1. the transition state of the gas-phase silylation Sc(Me-amd)Cp2 + Si2H6 → Sc(SiH3)Cp2 + SiH3N(C(CH3)(NCH3))(CH3), singlet path; Me-amd: N,N'-dimethylacetamidinate: ωB97X-D3(BJ) Sc-N distance (breaking bond) 2.46 Å, Sc-N Mayer bond order (breaking bond) 0.35, Si-Si distance (breaking bond) 2.84 Å, Si-Si Mayer bond order (breaking bond) 0.33, Sc-Si distance (forming bond) 2.83 Å, Sc-Si Mayer bond order (forming bond) 0.62
2. α-cristobalite SiO₂(101) slab bearing 4.9 single silanols (≡Si-OH) per square nanometer of surface, band of the Si-O stretch of OH bonded to Si (mixed with the bend of OH bonded to Si; motion of the slab's own bonds; the higher in wavenumber of 2 such; one mode per cell) at the reacting site after the step O-SiMe3* + MoO2Cl2 → O-MoO2Cl* + SiMe3Cl (earlier: SiMe3(NMe2) binds at O-H and loses NMe2 as HNMe2), cell area 1.6 nm²: r²SCAN+rVV10 (remark: the product may have lower forms) mean length of the stretching bonds 1.615 Å, Cartesian force constant between the bond's two atoms (along the bond) 29.0 eV/Å², share of the named motion in the band 42 %
3. boron nitride (BN) (space group F4̄3m, cubic), Si(B)–Va(N) center, defect charge -1, electron spin 1/2, point symmetry ~C1: r²SCAN on HSE06 geometries net spin on all the B atoms 0.60 electrons, net spin on all the N atoms 0.21 electrons, net spin on all the Si atoms 0.18 electrons
4. reaction Si3H8* → SiH3SiH2* + SiH3* on Ru/Si-terminated CsCl-type RuSi(110) precovered with 3.1 PF3 per nm², surface cell area 0.97 nm²: harmonic transition-state theory on rev-vdW-DF2 (remark: this method missed its lab check on clean surfaces' barriers; an adsorbate has partly split; the saddle has no imaginary mode on a rigid slab; the barrier may be too low, as DFT didn't follow the whole path) log10 of the backward rate constant in s⁻¹ (300 °C, per site at unit coverages) -5.7
5. a-InGaZnO (In:Ga:Zn = 2:1:1), Zn atom (with a share of the trapped electrons; neighbours O at 1.96 and 1.98 Å; H at 2.00 Å; nearest metal Ga at 2.47 Å; 1.53 Å from the defect) at an O vacancy holding one H (charge -1; as H on metal; the missing O was bonded to 1 In, 1 Ga and 1 Zn; nearest metals Zn at 1.5 Å, Ga at 1.8 Å, In at 2.0 Å, Ga at 2.7 Å and Zn at 3.5 Å): r²SCAN ΔSCF (remark: not checked against measurements; a learned potential made the glass; the structure isn't a minimum in HSE06; it may ionize in a larger cell; metals trap two of the electrons, and in HSE06 such forms are almost never as stable as charge +1; without the cell's charged background, about 0.2 eV higher per unit of positive charge) core-level Zn 2p binding-energy shift (relative to its element's mean in the defect-free film) 0.34 eV
6. bare (110)-oriented tantalum surface, ordered monolayer of the sulfonic acid C18H38O3S (R-SO3H → RSO3* + ½ H2, R = octadecyl), molecules packed at 4.35 per nm², 1 to a cell: rev-vdW-DF2 (remark: not checked against measurements) reaction energy per molecule (from the uncoated surface and the gas, negative if favourable) -3.91 eV, reaction energy per area (from the uncoated surface and the gas, negative if favourable) -17.0 eV/nm², work function of the uncoated surface 5.04 eV
7. Al(CH₃)₃ adsorbate on the CoAl(110) slab with mixed Al–Co termination and a pre-existing adlayer of 3.3 PF₃ units per nm², surface cell area 0.91 nm²: r²SCAN+rVV10//rev-vdW-DF2 (remark: the same calculation in rev-vdW-DF2 missed its lab check on clean surfaces; it may split as it lands; an adsorbed state may be short-lived; the slab's lower magnetic state isn't used) change in adsorption energy from the clean surface (positive if weaker) 0.39 eV
8. non-crystalline Ga₂O₃, O atom (bonded to 3 Ga; 3.90 Å from the defect) at an O vacancy (charge +2; the missing O was bonded to 3 Ga; nearest metals Ga at 1.6 Å, Ga at 2.0 Å, Ga at 2.1 Å, Ga at 3.6 Å and Ga at 3.6 Å): DFT (r2SCAN) (remark: such values missed their lab check; a learned potential made the glass; includes a lasting rearrangement of the glass) quadrupole coupling C_Q of ¹⁷O 2.90 MHz, field-gradient asymmetry η 0.08